## fluorinated α-Al₂O₃(0001), θ(F) = 10.2 nm⁻², reaction Al* + pyridine(g) → Al(py)* (py = pyridine) at a top Al atom (originally bonded to 3 F and 3 O), with surface reconstruction, 1.37 nm² surface cell
rev-vdW-DF2//r2SCAN+rVV10 results
remark: not checked against measurements; a state may be metastable; the starting site has a lower form; the surface has many rebuilt forms, and lower ones may exist
reaction energy ΔE for taking up the ligand: -2.27 eV

## ZnF₂ surface with (110) orientation, reaction Zn(py)* + pyridine(g) → Zn(py)2* (py = pyridine) at a top Zn atom (originally bonded to 5 F), 1.65 nm² slab cell
ωB97M-V//r2SCAN+rVV10 results
remark: not checked against measurements; a state may be metastable
reaction energy ΔE for taking up the ligand: -0.68 eV

## InF₃ surface with (011̄2) orientation, reaction In(acac)* + F* + Hacac(g) → In(acac)2* + HF(g) at a top In atom (originally bonded to 6 F), 1.17 nm² slab cell
r2SCAN+rVV10 results
remark: not checked against measurements; a state may be metastable; crowded by its periodic images
reaction energy ΔE for taking up the ligand: 0.08 eV

## fluorinated monoclinic ZrO2(-111), with 18.0 F per nm², reaction Zr(hfac)2* + F* + Hhfac(g) → Zr(hfac)3* + HF(g) at a top Zr atom (originally bonded to already come out onto the surface, 6.4 Å from its site, and has 6 F), in a rebuilt form of the surface, 1.33 nm² cell
r2SCAN+rVV10 results
remark: not checked against measurements; crowded by its periodic images; the surface has many rebuilt forms, and lower ones may exist; the surface is metastable, as it has a lower form
reaction energy ΔE for taking up the ligand: -0.07 eV